Calculations on monoclinic Sb2Se (C2/m) with r²SCAN+rVV10 yield an optical dielectric constant (real part, 633 nm) of -12 and an optical dielectric constant (imaginary part, 633 nm) of 28.
Calculations on tetragonal Ni2RuU (P4/mmm) with r2SCAN meta-GGA yield an optical dielectric constant (real part, 633 nm) of 14 and an optical dielectric constant (imaginary part, 633 nm) of 28.